Calculated properties

4H-SiC, O_{i}–Si_{C} center, at the h site of C, total magnetic moment 1 μ_B for q = -1 and 0 μ_B for q = -2; r2SCAN + one-dimensional multiphonon theory with HSE06 coupling (remark: one charge is never the lowest (negative U); such values missed their lab check badly, and real capture can be far faster); direct multiphonon-emission cross section for conduction-band electron capture at 300 K, q = -1: 2.4e-16 cm²
monoclinic ZrO2 [P21/c], C on O's site, on the O site with 3 Zr neighbours at a mean 2.09 Å, net spin 1 μB at charge +5 and 0 μB at charge +4, in a metastable form at charge +4; HISS + one-dimensional multiphonon theory with HSE06 coupling (remark: it has rearranged away from the named sites; one charge is never the lowest (negative U); other routes probably dominate; such values missed their lab check badly, and real capture can be far faster); direct multiphonon-emission cross section for conduction-band electron capture at 300 K, q = +5: 7.8e-16 cm²
anatase TiO2 [#141], titanium-site vanadium, spin magnetic moments of 0 and 1 μB in charge states +1 and 0, respectively; HISS + one-dimensional multiphonon theory with HSE06 coupling (remark: the carrier changes its orbital on the way; from an extrapolated curve; such values missed their lab check badly, and real capture can be far faster); direct multiphonon-emission cross section for conduction-band electron capture at 300 K, q = +1: 9.9e-17 cm²
wurtzite GaN [P63mc], F on N's site next to Sc on Ga's site, net spin 1 μB at charge +1 and 0 μB at charge 0; DD-r2SCAN + one-dimensional multiphonon theory with HSE06 coupling (remark: one charge is never the lowest (negative U); it has rearranged away from the named sites; near or past the s-wave limit, so it only shows fast capture; such values missed their lab check badly, and real capture can be far faster); direct multiphonon-emission cross section for conduction-band electron capture at 300 K, q = +1: 1.9e-12 cm²